formula, space group, method, remark, formation energy from the elements [eV atom⁻¹]
trigonal SnReS4, P3m1, PET-OMat-S (machine-learned potential), doubtful: it includes the strain energy of another functional's geometry, -0.20